First-principles data

GaAs (space group P4₂/mnm), (100) surface, 13.8 Å film by SCAN+rVV10 → ionization potential 5.21 eV [observed: GaAs (F-43m): ionisation energy 5.4 eV (single crystal, (100) face, 298 K, photoemission yield spectroscopy)]
URbO₃ (space group Pm-3m), Tl dopant on a Rb site, 1 in 7 by DFT (PBEsol) → lattice constant a 4.309 Å, mean distance from the doped site to its 12 nearest neighbours 3.066 Å, change in volume per atom -0.086 %
TaIr (space group I41/amd), (100) surface, 9.7 Å film by HSE06 hybrid DFT (remark: doubtful: it includes the strain energy of another functional's geometry) → surface energy 3.31 J/m2
IrLi₂Cl₆ (space group R-3), S dopant on a Cl site, 16.7% S by r2SCAN meta-GGA → density of states within about 0.4 eV of the Fermi level 0.056 states/eV per atom, spin polarisation near the Fermi level -47.21 %, net spin moment of the cell 2 μB, largest spin moment on one atom 0.727 μB
RuY₃Mg₇ (space group P6₃/mmc), La dopant on an Y site, 1 in 12 by PET-OMat-S (machine-learned potential) → substitution energy -0.05 eV
rocksalt TaC (space group Fm-3m), Cu dopant on a Ta site, 1 in 16 by r2SCAN+SOC → density of states within about 0.4 eV of the Fermi level 0.317 states/eV per atom
HgK₂Cs₂Sb₂ (space group R-3m), (11-20) surface, 15.2 Å film by r2SCAN+SOC (remark: doubtful: it includes the strain energy of another functional's geometry) → surface energy 0.22 J/m2
Ti₅C₃P₂ (space group R-3m), O dopant on a C site (site 1 of 2), 1 in 12 by r2SCAN+D3(BJ)-ATM → substitution energy -3.55 eV
ordered Ta₀.₅Nb₀.₅W (space group P4/mmm), (110) surface, 9.1 Å film by r2SCAN+SOC → work function 4.78 eV
AgMg₃Ba₄ (space group P4/mmm), (110) surface, 8.9 Å film by HISS (remark: doubtful: it includes the strain energy of another functional's geometry) → surface energy 0.44 J/m2
MnFe6Ga6 (space group Immm), neutral Ga vacancy (10-fold site), 26-atom cell by BEEF-vdW → density of states within about 0.4 eV of the Fermi level 0.573 states/eV per atom, spin polarisation near the Fermi level -23.47 %, net spin moment of the cell 29.52 μB, largest spin moment on one atom 3.675 μB
TiNbCo2Cu (space group Pmc21) by SOGGA → formation energy -0.14 eV/atom